monoclinic ZnMgSe2 in Cm, no. 8 was studied in HSE06@PBE, where its computed E_g equals 2.94 eV.